Simulation summary

## Li₂SrGeO₄ (I4̄2m)
r²SCAN results
shear modulus of elasticity: 51 GPa
E-modulus: 129 GPa

## ErNb₄C₅ (P6₃/mmc)
r²SCAN results
shear modulus of elasticity: 180 GPa
E-modulus: 441 GPa

## cubic CdO₂
r²SCAN results
shear modulus of elasticity: 39 GPa
E-modulus: 107 GPa

## Li₄P₂O₇ (P1̄)
r²SCAN results
shear modulus of elasticity: 32 GPa
E-modulus: 82 GPa

## Tl₂Se₃Cl₂ (C2)
r²SCAN+rVV10 results
shear modulus of elasticity: 8.8 GPa
E-modulus: 22.8 GPa

## CaZnF₄ (I4₁/a)
r²SCAN results
shear modulus of elasticity: 18 GPa
E-modulus: 49 GPa

## Nd₂Ge₂O₇ (P2₁/c)
r²SCAN results
shear modulus of elasticity: 45 GPa
E-modulus: 118 GPa

## Zn₄SCl₆ (F4̄3m)
r²SCAN+rVV10 results
shear modulus of elasticity: 11.8 GPa
E-modulus: 30.9 GPa

## Ca₂CdP₂ (Cmc2₁)
r²SCAN results
shear modulus of elasticity: 34 GPa
E-modulus: 84 GPa

## AcGaO₃ (Pm3̄m)
r²SCAN results
shear modulus of elasticity: 113 GPa
E-modulus: 283 GPa

## RbBrCl₂ (Pnma)
r²SCAN+rVV10 results
shear modulus of elasticity: 6.5 GPa
E-modulus: 17.2 GPa

## PrCu₂Si₂ (I4/mmm)
r²SCAN results
shear modulus of elasticity: 79 GPa
E-modulus: 193 GPa

## Zn₂PCl (P4̄m2)
r²SCAN+rVV10 results
shear modulus of elasticity: 24.9 GPa
E-modulus: 64.8 GPa

## CsTa(BO₃)₂ (R3̄m)
r²SCAN results
shear modulus of elasticity: 41 GPa
E-modulus: 102 GPa

## CsRaSb (Pnma)
r²SCAN+rVV10 results
shear modulus of elasticity: 7.1 GPa
E-modulus: 18.7 GPa

## SrLaNi₄P₄ (Cmmm)
r²SCAN results
shear modulus of elasticity: 45 GPa
E-modulus: 116 GPa

## MgCrHf₂N₄ (I4̄m2)
r²SCAN results
shear modulus of elasticity: 164.3 GPa
E-modulus: 395 GPa

## perovskite NaSbO3 (Pnma)
r²SCAN results
shear modulus of elasticity: 107 GPa
E-modulus: 259 GPa